Calculated properties

A sheet of TlGaS2 was studied in PBEsol+D3(BJ) (remark: doubtful), where its ionisation energy equals 5.79 eV.